Compound, Case, Theory, Remark, Result
In-Zn-O in the amorphous phase (In:Zn at. ratio 1:2), "Zn atom (neighbours O at 1.94, 2.04 and 2.05 Å; H at 1.61 Å; nearest metal Zn at 3.05 Å; 1.61 Å from the defect) at two interstitial H from a split H2 (charge 0; as one H on metal and a hydroxyl; the metals nearest to either H are Zn at 1.6 Å, Zn at 2.4 Å, Zn at 2.4 Å, Zn at 2.5 Å and In at 2.6 Å)", HSE06 on r2SCAN geometries, such values missed their lab check; a learned potential made the glass, quadrupole coupling C_Q of ⁶⁷Zn -18.9 MHz; field-gradient asymmetry η 0.62
amorphous In-Ga-Zn-O (In:Ga:Zn = 1:2:1), "Zn atom (bonded to 4 O; to 5 O without the defect; 2.42 Å from the defect) at an O vacancy (charge +2; the missing O was bonded to 1 In, 2 Ga and 1 Zn; nearest metals In at 2.2 Å, Ga at 2.3 Å, Ga at 2.3 Å, Zn at 2.4 Å and Ga at 3.2 Å)", HSE06 on r2SCAN geometries, such values missed their lab check; a learned potential made the glass; includes a lasting rearrangement of the glass, quadrupole coupling C_Q of ⁶⁷Zn -24.0 MHz